Calculated properties

ordered NbMo0.5W0.5S4, free-standing 2D crystal, ε_biax = -1% in plane by PBE -> ionization potential 5.9 eV
TiSiC2 (space group P6_3mc, no. 186), same cell size and shape as HfSiC2 by PBEsol (remark: doubtful) -> mean electronic relative permittivity 13.16, long-wavelength refractive index (mean over directions) 3.628